SrY2Ag2 (space group P4/mbm) by r²SCAN => average net Bader charge per Sr atom 1.03 e, average net Bader charge per Y atom 1.37 e, average net Bader charge per Ag atom -1.88 e
rhombohedral O9 P4 (space group #167) by r2SCAN+rVV10 => average net Bader charge per P atom 3.47 e, average net Bader charge per O atom -1.54 e
L10 PdZn (space group #123) by r²SCAN => average net Bader charge per Pd atom -0.47 e, average net Bader charge per Zn atom 0.47 e
monoclinic intermetallic Ni$_{5}$Cu$_{7}$ (space group #12) by r²SCAN => average net Bader charge per Ni atom -0.03 e, average net Bader charge per Cu atom 0.02 e